Calculated properties

Q: What does PBEsol on HSE06 geometries give for a Rh-for-Ga substitution (RhGa) in β-gallium(III) oxide (charge +2, spin 1, on the Ga site with 6 O at a mean 2.00 Å, about Cs symmetry, nucleus: Ga with 6 O at 1.91 to 2.10 Å, 3.12 Å from the atom with the most spin, mean of 2 alike) (remark: the isotropic part lacks core polarization)?
A: The isotropic ⁶⁹Ga hyperfine coupling a is -12.6 MHz and the axial ⁶⁹Ga hyperfine coupling b (A∥ = a + 2b) is 0.29 MHz.

Q: What does DD-PBE0 on HSE06 geometries give for a Sc–N defect pair (Sc_Ga–Nᵢ) in hexagonal gallium nitride (charge 0, spin 1/2, about C1 symmetry, nucleus: Ga with 4 N at 1.91 to 1.95 Å, 2.54 Å from the atom with the most spin) (remark: the isotropic part lacks core polarization)?
A: The isotropic ⁶⁹Ga hyperfine coupling a is 177 MHz and the axial ⁶⁹Ga hyperfine coupling b (A∥ = a + 2b) is 18.9 MHz.

Task: estimate the hybrid DFT (HSE06) result for a Ga–vacancy defect pair (GaAs–VAs) in zinc-blende gallium arsenide [No. 216] (charge +2, spin 1/2, about Cs symmetry, nucleus: Ga with 3 As at 2.43 to 2.47 Å and 1 Ga at 2.46 Å, 2.46 Å from the atom with the most spin, mean of 2 alike) (remark: probably depends on the cell's size; the isotropic part lacks core polarization).
Answer: isotropic ⁶⁹Ga hyperfine coupling a 273 MHz and axial ⁶⁹Ga hyperfine coupling b (A∥ = a + 2b) 44.3 MHz